First-principles data

Within DFT (PBEsol), NbW4RuC6 [P-6m2] is found to have a minimum optical phonon frequency ω_min at the Γ point (imaginary modes negative) of 69.50 cm^-1, a phonon resistivity ρ_ph perpendicular to c at room temperature of 24.65 micro-ohm cm, a c-axis electron-phonon resistivity at room temperature of 498.5 micro-ohm cm and an electron mean free path at room temperature of 5.096 nm.